Calculated properties

## bixbyite In<sub>2</sub>O<sub>3</sub>, Se-for-O substitution (Se<sub>O</sub>), total magnetization (μB): 1 for q = +1, 0 for q = 0
HISS results
remark: one charge is never the lowest (negative U); the host also self-traps holes; from an extrapolated curve; such barriers missed their lab check, and real ones can be far lower
classical capture barrier from the configuration-coordinate curves (hole capture at charge 0): 0.21 eV

## the aqueous cleavage of the Si-O bond of Si(OH)-O at a corner of the cube Si8O12, whose other corners bear H (a cluster model of SiO2) by HF, 3 further explicit waters, etchant at 1 mol/L, associative path
LC-ωPBE-D3(BJ)/SMD//B3LYP-D4 results
remark: this method missed its lab check
Gibbs energy barrier at 25 °C (largest rise from the reactants or any minimum reached first): 62.9 kJ/mol
log10 of the Eyring rate per bond in s⁻¹ (25 °C, 1 mol/L of etchant): 1.8

## gaseous BiOF, name: fluorooxobismuth
binary-encounter-Bethe (BEB) theory on G0W0 levels//ωB97X-D3(BJ) results
remark: not checked against measurements
electron energy at the peak of the ionization cross section: 83 eV

## a single Zn adatom on Mo(211)
transition-state theory on RPBE with r2SCAN+rVV10's prefactor results
remark: the same calculation in r2SCAN+rVV10 missed its lab check on barriers
rate per path of hopping in the second easiest direction (25 °C): 0.22 s⁻¹
rate per path of hopping in the second easiest direction (100 °C): 110 s⁻¹
rate per path of hopping in the second easiest direction (250 °C): 130000 s⁻¹
rate per path of hopping in the second easiest direction (400 °C): 6.3e+06 s⁻¹

## cubic PtAl<sub>2</sub> [Fm-3m], Pd-for-Al substitution (Pd<sub>Al</sub>)
r2SCAN results
remark: not checked against measurements
solution energy (against bulk Pd and bulk Al): 1.07 eV

## the reaction HI* → H* + I* on Rh(111) precovered with 9.9 CO per nm², 1.01 nm² cell
harmonic transition-state theory on optB88-vdW//rev-vdW-DF2 results
remark: the same calculation in rev-vdW-DF2 missed its lab check on clean surfaces' barriers; any barrier to entering the layer is left out
log10 of the reaction probability per collision from the gas (300 °C, if the layer doesn't block it): -2.7

## HfZrO<sub>4</sub> [Pc], Al-Ta pair (Al<sub>Zr</sub>–Ta<sub>Hf</sub>), polar orthorhombic phase, Hf and Zr in alternate (001) planes, charge +1, spin 1/2, about C1 symmetry, nucleus: O with 1 Al at 1.96 Å, 1 Hf at 2.32 Å and 1 Zr at 2.48 Å, with the most spin
HSE06 results
remark: a lower, rearranged state exists
isotropic ¹⁷O hyperfine coupling a: -50.4 MHz
axial ¹⁷O hyperfine coupling b (A∥ = a + 2b): -123 MHz
quadrupole coupling eQVzz/h of ¹⁷O: -13.3 MHz
field-gradient asymmetry η: 0.31
net spin on the atom (in its Voronoi cell): 0.819 electrons
net s spin on the atom (in its PAW sphere): 0.012 electrons

## acetic acid adsorbed on chlorinated α-Al2O3(0001), with 5.1 terminal Cl and 5.1 bridging OH per nm², adsorbed without dissociation, 0.73/nm²
r2SCAN+rVV10 results
shortest bond from adsorbate O to surface Al: 2.01 Å
shortest hydrogen bond (O-H···O, from the surface's H to the acceptor): 1.56 Å
largest change in C-O bond length on adsorption: -0.064 Å
largest change in C-C bond length on adsorption: -0.022 Å
largest change in O-H bond length on adsorption: 0.019 Å